Calculated properties

Calculations on YO(OH) in P21/m with HSE06 yield a high-frequency relative permittivity of 3.32, a refractive index n of 1.82, a birefringence magnitude of 0.060, a sub-bandgap reflectance of 0.085 and a clamped-ion polarisability of 4.60 Å³ per formula unit. In experiments on it, the size of the birefringence is 0.01 (at 589 nm).